Q: What does MS-PBEl give for Mg4In4Ga [Cm] (remark: doubtful: it includes the strain energy of another functional's geometry)?
A: The enthalpy of mixing ΔH_mix from the I4/mmm end members Mg₈Ga and In₈Ga is -98.78 meV per atom.